We ran HISS on a Ga dangling bond with two As and one O back-bond near the Al2O3/cation-terminated In0.5Ga0.5As(001) interface (0.5 Å into the In0.5Ga0.5As from interface 2, the lower cation-terminated (001) face of In0.5Ga0.5As against Al2O3, total charge 0, reaction: Ga• + H2S → Ga-SH + H) (remark: one path at one site in one model; the dangling bond's spin starts on another atom; the released atom ends up bonded, not free; not checked against measurements) and found that its EIS − E(DB⁰) − E(H2S, gas) is -0.06 eV, its relative energy of the transition state (zero: separated neutral dangling bond and H2S gas molecule) is 0.96 eV and its energy change from the isolated neutral dangling bond and gaseous H2S to the final state is 0.89 eV.
We ran LC-ωPBE on a Si dangling bond back-bonded to three O atoms near the interface of SiO2 on Si0.75Ge0.25(001) strained to Si (3.6 Å into the amorphous SiO2 from interface 2, total charge 0, reaction: Si• + H2S → Si-SH + H) (remark: one path at one site in one model; not checked against measurements) and found that its EIS − E(DB⁰) − E(H2S, gas) is 0.14 eV, its relative energy of the transition state (zero: separated neutral dangling bond and H2S gas molecule) is 0.41 eV and its energy change from the isolated neutral dangling bond and gaseous H2S to the final state is 0.16 eV.